We ran PBEsol on MgZn2S3 (No. 31) (at the lattice parameters of MgCd2S3) and found that its electron effective mass is 0.17 electron masses.

When ordered Mg0.125Zn0.875O (No. 156) ((0001) in-plane biaxial strain of -1%) is calculated with PBEsol, the electron effective mass is 0.17 electron masses.

When a 2D form of ordered ZrSe1.5S0.5 (under an in-plane biaxial strain of +3%) is calculated with LDA (VWN), the electron effective mass is 0.44 electron masses.

When HfSi5C6 (No. 156) is calculated with r2SCAN, the electron effective mass is 0.91 electron masses.

We ran PBEsol on SiGe3O8 (C2) and found that its electron effective mass is 0.50 electron masses.

We ran PBE on Sn3Si2GeSe12 (No. 1) (remark: doubtful) and found that its electron effective mass is 0.37 electron masses.

When LiBO2 (No. 14) (-0.75% strain applied along the [001] axis) is calculated with revPBE+D3 (remark: doubtful), the electron effective mass is 0.63 electron masses.

We ran PBEsol on Na2TiO3 (No. 15) (uniaxially strained by +1% along [001], zero transverse strain) and found that its electron effective mass is 2.67 electron masses.

When ordered Na0.5Li0.5Ta0.5Nb0.5O3 (No. 146) is calculated with PW91, the electron effective mass is 1.03 electron masses.

We ran PBE on GeSi3 (Pmm2) (remark: doubtful) and found that its electron effective mass is 0.33 electron masses.

We ran r2SCAN on Ag3CuCl4 (No. 166) and found that its electron effective mass is 0.29 electron masses.

We ran PBEsol on InAlO3 (No. 8) (+1.6% equibiaxial strain in (010), other strain components zero) and found that its electron effective mass is 0.25 electron masses.